First-principles data

crystal, symmetry, system, measured, method, remark, result
Nb, Im-3m, -, "Young's modulus = 105 GPa (bcc), C11 = 245 GPa (bcc), C12 = 134.5 GPa (bcc), C44 = 28.7 GPa (bcc, 298 K)", LDA, -, D(E) averaged from about 0.2 eV below to about 0.2 eV above EF 1.480 states/eV per atom; average Fermi velocity 5.769 10⁵ m/s; isotropic Young's modulus in the Voigt–Reuss–Hill (VRH) scheme 66.03 GPa; elastic tensor component C11 273.3 GPa; elastic tensor component C12 150.9 GPa; elastic tensor component C44 10.13 GPa
LaCoGe3, I4mm, "(001) biaxial strain, ε∥ = +2%, ε⊥ = 0", -, r2SCAN-L, -, D(E) averaged from about 0.2 eV below to about 0.2 eV above EF 0.409 states/eV per atom
Zn7Cu, Fmmm, under biaxial strain of -4.5% in the (010) plane, -, LDA, "doubtful: the k-mesh, or the interpolation on it, may be too coarse", D(E) averaged from about 0.2 eV below to about 0.2 eV above EF 0.273 states/eV per atom
Hf3Ge2, P4/mbm, -3.6% biaxial strain in the (001) plane, -, HSEsol+SOC, -, D(E) averaged from about 0.2 eV below to about 0.2 eV above EF 0.485 states/eV per atom
RhAl2Cu2, P4/m, -, -, LDA+SOC, -, D(E) averaged from about 0.2 eV below to about 0.2 eV above EF 0.400 states/eV per atom
ZrAl3-type MnPd3, -, -, "ordered moment = 4.1 μB (tetragonal, for Mn, 77 K)", MGGAC, -, D(E) averaged from about 0.2 eV below to about 0.2 eV above EF 0.658 states/eV per atom; spin polarization around the Fermi energy -36.82 %; maximum local spin moment 4.242 μB
Al4NP2Sb, Amm2, applied [010]–[001] shear of +3%, -, BEEF-vdW, -, D(E) averaged from about 0.2 eV below to about 0.2 eV above EF 0.150 states/eV per atom; strain energy per atom 3.213 meV per atom; shear component of the stress tensor 1.707 GPa
Zr2Pt6B, Fm-3m, -, -, LDA, -, D(E) averaged from about 0.2 eV below to about 0.2 eV above EF 1.129 states/eV per atom
MgGa, C2/m, -0.8% [001] uniaxial strain, -, BEEF-vdW, -, D(E) averaged from about 0.2 eV below to about 0.2 eV above EF 0.379 states/eV per atom; average Fermi velocity 10.77 10⁵ m/s
Ta3W2Mo3, Imm2, under biaxial strain of +0.5% in the (010) plane, -, GGA-PBEsol, -, D(E) averaged from about 0.2 eV below to about 0.2 eV above EF 0.514 states/eV per atom; strain energy per atom 1.006 meV per atom; average in-plane stress (tensile positive) 2.054 GPa
TaNi6Cd, P4/mmm, -1% biaxial strain in the (001) plane, -, r²SCAN, -, D(E) averaged from about 0.2 eV below to about 0.2 eV above EF 0.805 states/eV per atom; strain energy per atom 2.069 meV per atom; average in-plane stress (tensile positive) -2.515 GPa
VCuCd2, P4/mmm, -, -, N12, not the ground state, D(E) averaged from about 0.2 eV below to about 0.2 eV above EF 0.681 states/eV per atom; average Fermi velocity 3.116 10⁵ m/s; spin polarization around the Fermi energy -45.40 %; Voigt–Reuss–Hill shear modulus 39.98 GPa; isotropic Young's modulus in the Voigt–Reuss–Hill (VRH) scheme 104.9 GPa; elastic tensor component C11 128.0 GPa
LaPdGa2Si, I4mm, -, -, LDA, -, D(E) averaged from about 0.2 eV below to about 0.2 eV above EF 0.351 states/eV per atom
TiAg, I4_1/amd, -, -, GGA-PBEsol, -, D(E) averaged from about 0.2 eV below to about 0.2 eV above EF 1.097 states/eV per atom; average Fermi velocity 2.320 10⁵ m/s; spin polarization around the Fermi energy 56.76 %; Voigt–Reuss–Hill shear modulus 46.39 GPa; isotropic Young's modulus in the Voigt–Reuss–Hill (VRH) scheme 123.4 GPa; maximum local spin moment 1.152 μB
Li3GdSb2, P-3m1, -, -, HSE, -, D(E) averaged from about 0.2 eV below to about 0.2 eV above EF 0.022 states/eV per atom; spin polarization around the Fermi energy 89.58 %; maximum local spin moment 6.905 μB
LaCuAuGe2, I-4m2, -, -, HSE, -, D(E) averaged from about 0.2 eV below to about 0.2 eV above EF 0.197 states/eV per atom; Voigt–Reuss–Hill shear modulus 54.85 GPa; isotropic Young's modulus in the Voigt–Reuss–Hill (VRH) scheme 139.0 GPa; elastic tensor component C11 169.9 GPa; elastic tensor component C12 49.47 GPa; elastic tensor component C13 72.52 GPa